Simulation summary

DFT-r2SCAN gives In2Al4P3Sb3 [P3m1, trigonal] a formation enthalpy of -0.35 eV/atom.
DFT-r2SCAN predicts that Hf2CoSi2 [C2/m, monoclinic] has a formation enthalpy of -0.84 eV/atom.
r²SCAN+D3(BJ) predicts that MgAuSb [F-43m, cubic] has a formation enthalpy of -0.48 eV/atom.
DFT-r2SCAN gives V3Pd6CuAg2 [Cmmm, orthorhombic] a formation enthalpy of -0.17 eV/atom.
SOGGA gives CeIr2Sn2 [P4/nmm, tetragonal] (remark: doubtful: it includes the strain energy of another functional's geometry) a formation enthalpy of -0.50 eV/atom.
optB86b-vdW predicts that a 2D form of VPtSe3Te [Pm, monoclinic] (1 layer) (remark: doubtful: it includes the strain energy of another functional's geometry) has a formation enthalpy of -0.36 eV/atom.
DFT-PBEsol gives TlFeBr4 [Pnna, orthorhombic] (remark: not the ground state) a formation enthalpy of -0.72 eV/atom.
DFT-HSE06 gives SnPo [F-43m, cubic] (remark: doubtful: it includes the strain energy of another functional's geometry) a formation enthalpy of 0.10 eV/atom.
DFT (LDA) gives LaAgSeTe [P21/c] (remark: doubtful: it includes the strain energy of another functional's geometry) a formation enthalpy of -1.20 eV/atom.
DFT-r2SCAN predicts that NbP2 [C2/m] has a formation enthalpy of -0.77 eV/atom.
DFT-HSE06 gives Au2Cu4MgZn [C222] a formation enthalpy of -0.20 eV/atom.
DFT-HSE06 gives ZrInSb2 [Amm2, orthorhombic] (remark: doubtful: it includes the strain energy of another functional's geometry) a formation enthalpy of -0.43 eV/atom.
DFT-HSE06 predicts that La2YIn3S6 [C2/m, monoclinic] has a formation enthalpy of -1.55 eV/atom.
DFT-r2SCAN predicts that La3RhAg2In3 [P-62m, hexagonal] has a formation enthalpy of -0.60 eV/atom.
DFT-PBEsol predicts that HfTaPt2Si2 [Pmn21, orthorhombic] has a formation enthalpy of -0.96 eV/atom.
DFT-r2SCAN predicts that Ca2Pd6Ga [C2/m] has a formation enthalpy of -0.67 eV/atom.